Simulation summary

Q: What does HSE06 hybrid DFT give for GdScO3 (Pnma)?
A: The calculated band gap Eg is 6.2 eV.

Q: What does HSE06+D3 give for tetragonal AuBTe2 (I-42d)?
A: The calculated band gap Eg is 1.6 eV.